First-principles data

r2SCAN+rVV10 shifted to the HSE06 gap run on monoclinic KSnCl2F (No. 11) finished: onset of direct absorption at 1 per μm = 4.27 eV, calculated onset above band gap = 0.31 eV, onset of direct absorption at 10 per μm = 4.62 eV, direct absorption at 589 nm = 0.00 per μm, efficiency of an ideal solar cell 0.5 μm thick by direct absorption = 0.0 %
r2SCAN shifted to the HSE06 gap run on monoclinic GaNbO4 (No. 12) finished: onset of direct absorption at 1 per μm = 5.50 eV, calculated onset above band gap = 0.38 eV, onset of direct absorption at 10 per μm = 5.64 eV, direct absorption at 589 nm = 0.00 per μm, efficiency of an ideal solar cell 0.5 μm thick by direct absorption = 0.0 %
r2SCAN+U shifted to the HSE06 gap run on huntite-type TbCr3(BO3)4 (remark: 4f levels left out) finished: onset of direct absorption at 1 per μm = 5.02 eV, calculated onset above band gap = 0.20 eV, onset of direct absorption at 10 per μm = 5.40 eV, direct absorption at 589 nm = 0.00 per μm, efficiency of an ideal solar cell 0.5 μm thick by direct absorption = 0.0 %
r2SCAN+U shifted to the HSE06 gap run on triclinic Zr9VO20 (No. 1) finished: onset of direct absorption at 1 per μm = 4.14 eV, calculated onset above band gap = 0.94 eV, onset of direct absorption at 10 per μm = 5.75 eV, direct absorption at 589 nm = 0.00 per μm, efficiency of an ideal solar cell 0.5 μm thick by direct absorption = 0.2 %